Crystal & Functional & Result \\
\hline
Σ5(310) grain boundary in Mo with C in hole 1 and C in hole 3 and S for its roomy atom, in a 3-fold cell & LDA (CP2K, on a learned potential's structure, mesh ang: 28, transmission mesh ang: 130) & area-specific resistance (ASR) 1.079 fΩ m² \\
In-on-Ge defect in atomic layer 5 (site 3, next to 2 Ge and 2 Si atoms) of the Si0.5Ge0.5/amorphous Ti0.50(Si,Ge)0.50 junction, sample 10 & HSE06 + SOC & impurity segregation energy from the bulk -0.51 eV; Φ_Bn shift 0.777 eV \\
wide sample 3 of the Si/amorphous Ti0.50Si0.50 junction with Si replaced by S at site 6 of the film (coordination shell of 7 Ti and 2 Si) & DFT (r2SCAN) & ΔV (doped − undoped) 2.87 Å3; residual energy after dopant removal 0.0016 eV; absolute residual volume change after dopant removal 0.074 Å3 \\
formation of H3Ge–SiCl2–Cl by insertion of SiCl2 into H3Ge–Cl & CCSD(T) at the basis limit & dissociation energy of the complex back to reactants 21.90 kJ mol⁻¹; energy barrier of the insertion reaction 39.04 kJ mol⁻¹; reaction energy ΔE -188.26 kJ mol⁻¹ \\
oxygen adsorbed on a single atomic layer of palladium on iridium (111) & the mean of r2SCAN and BEEF-vdW & O chemisorption energy at 1/4 ML -1.03 eV; adsorption energy of oxygen on increasing the coverage from 1/4 to 1/2 ML -0.34 eV; O adsorption energy (θ = 1/2 → 1 ML) 0.89 eV; ΔE for exchanging the top two layers in the presence of oxygen 0.035 eV/atom \\
Ge hopping along Si⁰-C(for Si²⁺)-O at a Si(001)/SiO2 interface, model B (entry 12: Si-Si 2.34 Å, Si-O-Si 138°) at +4.0% strain & PET-MAD (a learned potential) & ΔE_f referenced to the same atom in the Si crystal 2.86 eV; reaction energy ΔE for the diffusion step -2.88 eV \\
-3.3%-strained Re/Ir/Pd(111) surface (one Re layer) with adsorbed oxygen & r2SCAN (VASP, four layers) & O chemisorption energy at 1/4 ML -3.28 eV; adsorption energy of oxygen on increasing the coverage from 1/4 to 1/2 ML -3.23 eV \\
(11-22) grain boundary in ruthenium doped interstitially with sulfur at position 1 & LDA (VASP, on a learned potential's structure, mesh ang: 32) & mean segregation energy ΔE_seg per point defect -0.85 eV \\
(100) twist grain boundary (Σ5) of Cu decorated with C in interstitial void no. 1 & r2SCAN (CP2K, on a learned potential's structure, mesh ang: 44, transmission mesh ang: 220) & area-specific resistance (ASR) 0.489 fΩ m² \\
clean Σ9(221) boundary in copper & DFT (r2SCAN) & grain-boundary energy γ_GB 0.867 J m-2; GB excess volume 0.297 Å; area-specific resistance (ASR) 0.254 fΩ m² \\
P for Si in plane 5 (site 1, with 4 Si as neighbours) at a contact of amorphous Ti0.50Si0.50 on Si, sample 17 & r2SCAN (VASP, unrelaxed, k points: 10) & impurity segregation energy from the bulk -0.37 eV; Φ_Bn shift -0.814 eV \\
+2.2%-strained Ru/Re/Tc(0001) surface (one Ru layer) with adsorbed oxygen & the mean of r2SCAN and BEEF-vdW & O chemisorption energy at 1/4 ML -3.05 eV; ΔE for exchanging the top two layers in the presence of oxygen -0.078 eV/atom \\
oxygen adsorbed on Al(111) strained by -3% & HSE06 (VASP, free layers: 2, k points: 12, layers: 4) & O chemisorption energy at 1/4 ML -4.35 eV; adsorption energy of oxygen on increasing the coverage from 1/4 to 1/2 ML -4.40 eV; ΔΦ at 1/4 ML 0.01 eV \\
oxygen adsorbed on a single atomic layer of palladium on osmium (0001) subjected to -2.7% strain & the mean of r2SCAN and BEEF-vdW & O chemisorption energy at 1/4 ML -0.70 eV; ΔE for exchanging the top two layers in the presence of oxygen -0.020 eV/atom \\
O on Al–Pd–Al(111) under +2% strain & r2SCAN (our DFT code) & O adsorption energy (θ = 1/2 → 1 ML) -5.77 eV \\
B hopping along Si³⁺-O-Si³⁺ at a Si(110)/SiO2 interface, model E (across 21: Si-O-Si 139°) with charge +1 & r2SCAN (VASP, on a learned potential's structure, mesh: 2) & migration barrier 1.52 eV \\
substitutional As on Si site 2 of plane 4, with 4 Si nearest neighbors, in sample 2 of an amorphous Co0.50Si0.50 contact to Si & r2SCAN (our DFT code, on VASP's structure) & impurity segregation energy from the bulk -0.65 eV; Φ_Bn shift -0.840 eV \\
Ge migration along Si¹⁺–Si²⁺–O in model C of the Si(110)/SiO2 interface (entry 38, Si–Si bond length 2.36 Å, Si–O–Si angle 139°) & hybrid DFT (HSE06) & ΔE_f referenced to the same atom in the Si crystal 3.30 eV; reaction energy ΔE for the diffusion step -0.240 eV; migration barrier 0.39 eV \\
B-doped a-Ti0.50(Si,Ge)0.50/Si0.5Ge0.5 contact (sample 13, dopant on Ge site 3 of the film, next to 5 Ti, 1 Ge and 1 Si) & HSE06 + SOC & impurity segregation energy from the bulk -1.08 eV; Φ_Bn shift -0.151 eV \\
oxygen on W(110) at -2% strain & RPA (VASP, free layers: 2, layers: 4) & O chemisorption energy at 1/4 ML -4.16 eV; adsorption energy of oxygen on increasing the coverage from 1/4 to 1/2 ML -4.07 eV \\
Sb for Si in plane 2 (site 2, with 1 Co and 4 Si as neighbours) at a contact of amorphous Co0.50Si0.50 on Si, sample 1 & HSE06 + SOC & impurity segregation energy from the bulk -0.66 eV; Φ_Bn shift -0.210 eV \\
oxygen on a monolayer of Al on Rh(111) at +5% strain & the mean of r2SCAN and BEEF-vdW & O chemisorption energy at 1/4 ML -4.75 eV; perpendicular O–substrate stretch at θ = 1/4 ML 465 1/cm; ΔE for exchanging the top two layers in the presence of oxygen 0.77 eV/atom \\
Ru (10-13) GB with C_i (site 1) + S_Ru (loose site) & r2SCAN (our DFT code, on a learned potential's structure, mesh ang: 32) & mean segregation energy ΔE_seg per point defect -1.12 eV; grain-boundary energy γ_GB -0.79 J m-2 \\
oxygen adsorbed on a single atomic layer of molybdenum on palladium (111) & r2SCAN (our DFT code) & O chemisorption energy at 1/4 ML -4.26 eV \\
B_Si at the a-Ti0.50Si0.50/Si contact (sample 14, plane 2, site 4, neighbours: 3 Ti, 3 Si) & HSE06 + SOC & impurity segregation energy from the bulk -0.75 eV; Φ_Bn shift 0.220 eV \\
elementary beryllium jump along O–Si⁴⁺–O in the amorphous SiO2 network (model A, around site 105, intertetrahedral Si–O–Si angles 148° and 156°) & hybrid DFT (HSE06) & ΔE_f referenced to the same atom in the Si crystal -1.17 eV \\
a Σ17(223) grain boundary in Cu with S for its roomy atom & r2SCAN (VASP, on a learned potential's structure, mesh ang: 48) & mean segregation energy ΔE_seg per point defect -0.25 eV \\
O_ads on (111)-oriented Pt & the mean of r2SCAN and BEEF-vdW & O chemisorption energy at 1/4 ML -1.06 eV; adsorption energy of oxygen on increasing the coverage from 1/4 to 1/2 ML -0.53 eV; O adsorption energy (θ = 1/2 → 1 ML) 0.6 eV; perpendicular O–substrate stretch at θ = 1/4 ML 461 1/cm; ΔE for exchanging the top two layers in the presence of oxygen 0.00 eV/atom \\
As substituting for Ge in the film of an amorphous Ti0.33(Si,Ge)0.67 contact on Si0.5Ge0.5 (site 1, 1 Ti and 4 Ge neighbors, sample 2) & r2SCAN (VASP, relaxed, k points: 4) & impurity segregation energy from the bulk -0.99 eV; Φ_Bn shift -0.123 eV; ΔV (doped − undoped) -0.658 Å3 \\
Σ27(552) grain boundary in Mo with S at interstitial site 1 & r2SCAN (CP2K, on a learned potential's structure, mesh ang: 28, transmission mesh ang: 130) & area-specific resistance (ASR) 0.842 fΩ m² \\
O/Pd(1 ML)/Au(111) (3 L O2 dosed at 350 K) & kinetic Monte Carlo on r2SCAN (VASP) & oxygen coverage 0.06 ML \\
oxygen adsorbed on a single atomic layer of platinum on palladium (111) subjected to +7% strain & r2SCAN (our DFT code, four layers) & O adsorption energy (θ = 1/2 → 1 ML) -0.3 eV \\